Simulation summary

DFT-HSE06 gives ScNbFe4 (F-43m, #216) a calculated band gap Eg of 0.0 eV.
DFT-HSE06 gives LiCe3S6 (Cmc21, #36) a calculated band gap Eg of 0.5 eV.
DFT-HSE06 gives cubic perovskite TlCoF3 a calculated band gap Eg of 4.8 eV.
DFT-HSE06 predicts that In3BiTe (P21/m, #11) has a calculated band gap Eg of 0.0 eV.